1. AmCoCu2Ba2O7 (Pmm2): r²SCAN+U Cu spin moment magnitude (with SOC) 0.60 μ_B, Co spin moment magnitude (with SOC) 2.03 μ_B, Am spin moment magnitude (with SOC) 5.00 μ_B